First-principles data

Rh7Ag (space group Fm-3m) by vdW-DF3-opt2 -> DOS near EF (about ±0.2 eV) 1.607 states/eV per atom
Co3O4Sr (space group P4/mmm) by GGA-PBEsol -> DOS near EF (about ±0.2 eV) 1.249 states/eV per atom, largest atomic spin magnetic moment 1.661 Bohr magnetons
MnAl (manganese aluminum) (space group Pm-3m) by r²SCAN+SOC -> DOS near EF (about ±0.2 eV) 0.511 states/eV per atom, largest atomic spin magnetic moment 3.277 Bohr magnetons, largest magnitude of the atomic orbital moment μL 0.013 Bohr magnetons [measured: MnAl (τ, P4/mmm): ordered moment 1.94 μB (for Mn)]
AlMoV2 (space group P42/mmc), -0.5% [110] uniaxial strain by GGA-PBEsol -> DOS near EF (about ±0.2 eV) 1.387 states/eV per atom, E_strained − E_unstrained 0.019 meV/atom, longitudinal stress in uniaxial tension (+) or compression (−) -0.528 GPa